{"compound": "ferroelectric lithium metaniobate", "space_group": "R3c, No. 161", "system": "[1-100] axis strained by -3%, remaining dimensions unchanged", "method": "r²SCAN", "remark": "doubtful", "mean electron effective mass [m_e]": 1.14}
{"compound": "CdZnS2", "space_group": "P-6m2", "method": "HSE", "calculated band gap [eV]": 0.53}
{"compound": "ordered In0.25Ga0.5Al0.25Sb", "space_group": "Cm, No. 8", "system": "external pressure of 4.5 GPa", "method": "GGA-PBEsol", "volume [Å³/atom]": 27.9}
{"compound": "Hf2Ti3MoN6", "space_group": "Cm, No. 8", "method": "SevenNet-0 (machine-learned potential)", "volume [Å³/atom]": 10.4}